According to hybrid DFT (HSE06), Ag at an interstitial site (Ag(i)) in wurtzite GaN (space group P63mc, No. 186) (charge +2, spin 1/2, about Cs symmetry, nucleus: Ga with 4 N at 1.94 to 1.96 Å, 2.68 Å from the atom with the most spin) has a quadrupole coupling eQVzz/h of ⁶⁹Ga of -3.14 MHz, a field-gradient asymmetry η of 0.19, a net spin on the atom (in its Voronoi cell) of -0.003 electrons, a net s spin on the atom (in its PAW sphere) of -0.001 electrons, a net p spin on the atom (in its PAW sphere) of -0.004 electrons and a net d spin on the atom (in its PAW sphere) of 0.001 electrons.